Calculated properties

* CH3C(CH2)(CH3)N adsorbed on the Al-terminated Al3Ta(110) surface: RPBE//rev-vdW-DF2 (remark: the same calculation in rev-vdW-DF2 missed its lab check) formation energy (against CH4(g), NH3(g) and H2(g)) 4.17 eV
* three-coordinated Si defect (2 × Si, 1 × O neighbors) near the interface of Si(001) with a SiO2/HfO2 stack, SiO2 next to the Si, 0.5 Å into the Si from interface 4, the lower (001) face of Si against SiO2, total charge 0, reaction: Si-H + HCl → Si-Cl + H2: HSE06 (remark: one path at one site in one model; not checked against measurements) energy of the initial state relative to the neutral passivated site alone and HCl in the gas -0.16 eV, energy of the transition state relative to the neutral passivated site alone and HCl in the gas 0.97 eV, energy of the final state relative to the neutral passivated site alone and HCl in the gas -0.43 eV, reaction energy from separated reactants to separated products -0.69 eV
* hydroxylated m-ZrO2(-111) surface (4.5 bridging OH/nm²), reaction [C2H5O]* + MoO2Cl2 → Cl* + [C2H5O]MoO2Cl at a full inhibitor layer of ethanol (bound by EtOH + OH* → C2H5O* + H2O; 4.5 per nm²), cell footprint 1.33 nm²: r2SCAN+rVV10 (remark: not checked against measurements; other bonds change too) reaction energy (from the separated reactants to the separated products) -0.01 eV
* gaseous ZnMe2(SMe2), name: (dimethyl sulfide)dimethylzinc: B2GP-PLYP-D3(BJ)//ωB97X-D3(BJ) (remark: not checked against measurements; the ion is at best metastable; a dipole-bound anion wouldn't show in this basis) adiabatic electron affinity (the anion is in loosely held pieces) 0.02 eV